Computed values

Q: What does r²SCAN+SOC give for the (10-10) surface plane of SnCu2Zr [P63/mmc] (3.7 Å film)?
A: The vacuum work function is 3.72 eV.

Task: estimate the WC result for the (110) surface plane of ZnRhSc2 [Fm-3m] (6.9 Å film).
Answer: vacuum work function 3.63 eV

Task: estimate the HSE06 result for the (10-10) surface plane of Rh3Mn2Sb [P-3m1] (7.5 Å film).
Answer: vacuum work function 4.25 eV

Q: What does PBEsol give for the (11-20) surface plane of VO [R-3m] (9.2 Å film) (remark: doubtful)?
A: The vacuum work function is 3.60 eV.

Task: estimate the LDA result for a lead substitutional on indium in a sheet of ordered In0.5Ga0.5Te (1 in 9) (remark: doubtful).
Answer: vacuum work function 4.72 eV

Task: estimate the r²SCAN+SOC result for the (11-20) surface of HfZrC [P3m1] (4.9 Å film).
Answer: vacuum work function 3.21 eV

Q: What does PBEsol give for the (001) surface plane of PdRa2O3 [Immm] (6.7 Å film)?
A: The vacuum work function is 2.08 eV.

Task: estimate the LDA result for the (110) surface plane of SnCoMn2 [F-43m] (4.2 Å film).
Answer: vacuum work function 4.33 eV

Q: What does r²SCAN+D3(BJ)-ATM give for the (10-10) surface of Ti6In2N [P-3m1] (20.4 Å film)?
A: The vacuum work function is 4.23 eV.

Q: What does HISS give for the (100) surface of YNbSi [I4/mmm] (3.9 Å film)?
A: The vacuum work function is 3.31 eV.

Q: What does r²SCAN give for the (001) surface plane of CoBa2N2 [I4/mmm] (19.0 Å film) (remark: doubtful)?
A: The vacuum work function is 1.51 eV.

Task: estimate the PBEsol result for the (110) surface plane of Ni2PdFeMn2 [P4mm] (7.7 Å film).
Answer: vacuum work function 4.57 eV

Q: What does vdW-DF3-opt1 give for the (11-20) surface plane of Au3Sb2 [R-3m] (7.9 Å film)?
A: The vacuum work function is 4.94 eV.

Task: estimate the PBEsol result for the (010) surface plane of RhTaGe [Pnma] (7.7 Å film).
Answer: vacuum work function 4.75 eV

Task: estimate the HSE06 result for the (010) surface plane of V2Ti2C3 [C2/m] (7.5 Å film).
Answer: vacuum work function 3.27 eV

Task: estimate the PBEsol result for the (100) surface plane of Ni2Sc2Si [Immm] (7.8 Å film).
Answer: vacuum work function 4.03 eV

Task: estimate the HISS+SOC result for the (110) surface plane of ZnAuLaCa [F-43m] (5.2 Å film).
Answer: vacuum work function 2.89 eV

Q: What does r²SCAN give for the (11-20) surface plane of Cu2Co5 [R-3m] (4.9 Å film)?
A: The vacuum work function is 4.49 eV.

Q: What does HSE06 give for the (10-10) surface of V2ZnN [P63/mmc] (5.0 Å film)?
A: The vacuum work function is 3.95 eV.

Q: What does HSEsol give for the (110) surface plane of PdPt8 [I4/mmm] (17.6 Å film)?
A: The vacuum work function is 5.87 eV.

Q: What does TM give for a (010)-oriented film of AlTa3 (about 10 Å thick (on the ordered crystal's own axes))?
A: The vacuum work function is 4.52 eV.

Task: estimate the LDA result for the (10-10) surface plane of AlY6Te2 [P-62m] (21.3 Å film).
Answer: vacuum work function 3.32 eV

Task: estimate the HSE06 result for the (10-11) surface plane of AgPt4 [R-3m] (4.8 Å film).
Answer: vacuum work function 5.67 eV

Task: estimate the v2-sregTM result for the (100) surface of Sr2Ir2Si [C2/c] (9.6 Å film).
Answer: vacuum work function 2.85 eV

Task: estimate the PBEsol result for the (110) surface plane of Ga2FeY8 [C2/m] (9.5 Å film).
Answer: vacuum work function 3.23 eV

Q: What does r²SCAN+rVV10 give for a rhodium substitutional on platinum (site 3 of 3) in a sheet of Pt3VS2Se6 (11.1% Rh)?
A: The vacuum work function is 5.55 eV.

Task: estimate the r²SCAN result for the (001) surface plane of Nb3Ti2N5 [C2/m] (19.4 Å film).
Answer: vacuum work function 3.16 eV

Q: What does r²SCAN give for the (110) surface plane of Mo5Ta4Ti [P4/mmm] (9.0 Å film)?
A: The vacuum work function is 4.68 eV.

Task: estimate the HSE06 result for a (11-20)-oriented film of RuMoGe (about 8 Å thick (on the ordered crystal's own axes), with Co for the outermost Ru).
Answer: vacuum work function 4.53 eV

Task: estimate the BEEF-vdW result for the (11-20) surface of TiNbMo2N4 [P-6m2] (7.1 Å film).
Answer: vacuum work function 4.05 eV

Task: estimate the r²SCAN result for the (100) surface of NbW2Mo4 [Fmmm] (7.9 Å film).
Answer: vacuum work function 4.09 eV

Task: estimate the rMS-RPBEl result for the (110) surface plane of AuPtFe2 [P4/mmm] (3.8 Å film).
Answer: vacuum work function 4.73 eV